[PBEsol+DMFT] CaIrFeGe2 (space group I-4m2), barium atom occupying a calcium lattice site (Ba_Ca), 1 of 5 replaced: largest lasting moment of a d shell in the paramagnet = 1.374 μB, largest instantaneous moment of a d shell = 2.120 μB
[PET-OMat-S (machine-learned potential)] Hg2Zn3Se2STe2 (space group Cm): transverse speed of sound in a polycrystal = 1.775 km/s, elastic Debye temperature = 195.2 K
[HISS] PtNi2Cu3 (space group P3m1), (11-20) face, 7.8 Å thin film: largest spin moment on one atom = 1.002 μB
[PBEsol] Ni3CuAl3 (space group R3m), (11-20) face, 4.0 Å thin film: computed band gap = 0.00 eV
[LDA] RuCu2Al3 (space group P4/mmm), (101) surface, 14.2 Å film: density of states within about 0.2 eV of the Fermi level = 0.336 states/eV per atom
[PBEsol] CaRuAsF (space group P4/nmm), (100) surface, 4.0 Å film: electron affinity = 4.01 eV
[r²SCAN] B19′ NiTi, (100) face, 5.6 Å thin film (remark: doubtful: it includes the strain energy of another functional's geometry): surface energy = 2.28 J/m2
[r2SCAN+D3(BJ)] lacunar spinel V4GaSe8 (space group F-43m), (001) face, 15.1 Å thin film: net magnetic moment = 0.49 μB/atom
[r²SCAN] ScZrN2 (space group R-3m), (11-20) face, 11.2 Å thin film: work function = 2.49 eV
[HSE06] CaNi2O5 (space group Pmmn), (100) face, 3.6 Å thin film: largest spin moment on one atom = 0.809 μB
[PBEsol] HfZr5In4 (space group P4/mmm): elastic constant C33 = 139.9 GPa, elastic constant C44 = 80.72 GPa, Poisson's ratio (Hill average) = 0.300, longitudinal speed of sound in a polycrystal = 4.441 km/s, transverse speed of sound in a polycrystal = 2.372 km/s, elastic Debye temperature = 283.6 K
[r²SCAN] HgIn2PbI4 (space group C2/m): mean electron effective mass = 0.33 m_e